DFT results

1. tantalum diboride [P6/mmm, no. 191], vacancy-mediated Ru diffusion, Ta-site substitutional–vacancy pair, vacancy also on the Ta site: optB86b-vdW on r2SCAN geometries (remark: the same calculation in r2SCAN missed its lab check) activation energy of diffusion at a fixed vacancy concentration 4.69 eV
2. vacancy-compensated Be-doped Pca2₁ Hf0.5Zr0.5O2, Be on 3.12% of cation sites and vacancies on 1.56% of O sites, lattice-matched to the polar phase's (111) plane under +2% biaxial strain, own minimum-energy orientation, cation disorder from a single Zr16Hf15BeO63 SQS: r2SCAN+rVV10 (remark: not checked against measurements) energy relative to the polar Pca21 film 0.0 meV per formula unit
3. V_O near the SiO2/polar-face 4H-SiC interface (model 3), 1.9 Å into the amorphous SiO2 from interface 1, the Si face, (0001), of 4H-SiC against SiO2, total charge 0, reaction: Si-Si + H2 → Si-H + H-Si: RPBE (remark: one path at one site in one model; not checked against measurements) reverse barrier 2.28 eV
4. Mo3Si [Pm-3n], randomly placed C atoms on Mo sites, 6.2 per 100 lattice sites, or 8% of the Mo sites: LDA on PBEsol geometries (remark: many defects may have changed form on relaxing) density of states at the Fermi level 0.52 states/(eV atom)
5. GaAlAs2 (space group P-4m2) in which Cd replaces 6.25% of the Al atoms (6.8×10²⁰ cm⁻³), chemically ordered alloy, periodic neutral impurities, r2SCAN lattice of the undoped host, spin-orbit coupling neglected: DFT (r2SCAN) (remark: not checked against measurements) Fermi level below the valence band edge (undoped host with as many holes in rigid bands) 0.186 eV, density of states at the Fermi level (undoped host with as many holes in rigid bands) 5.9e+21 per eV per cm³
6. Si(100)-(2×1):H with one H per dimer atom, etch step (*Si)2(*SiH)Si• + CH2F2(g) → (*Si)2(*SiH)SiF + CH2F(g) (the dangling bond taking F from CH2F2), 1.18 nm² surface cell: rev-vdW-DF2//r2SCAN+rVV10 (remark: r2SCAN+rVV10 missed its lab check on barriers; semilocal DFT tends to lower or remove radicals' barriers) activation barrier (from the adsorbed state) 0.81 eV, transition-state energy (relative to the separated reactants) 0.62 eV, reverse barrier (from the adsorbed products) 1.32 eV, overall barrier (largest rise from any state to a later one, desorption included) 0.81 eV
7. V_O + NH complex near the a-La2O3/a-SiO2 interface, at a depth of 0.5 Å in amorphous La2O3 from interface 1: DFT (r2SCAN) (remark: one site in one model; not checked against measurements) passivation reaction energy (negative if exothermic) exchanging atoms with N2 molecules and H2 molecules (Fermi level at mid-gap of amorphous La2O3) -2.72 eV, passivation reaction energy (negative if exothermic) from NH3, releasing H2 (Fermi level at mid-gap of amorphous La2O3) -1.73 eV
8. rhodium aluminide [Pm-3m, no. 221], vacancy-mediated Cr diffusion, Rh-site substitutional–vacancy pair, vacancy also on the Rh site: PBEsol on r2SCAN geometries (remark: not checked against measurements; an upper bound; activation energies built on it missed their lab check) migration barrier (in all three dimensions) 3.57 eV, top of the highest hop in which the guest moves (above the lowest guest-vacancy pair) 3.11 eV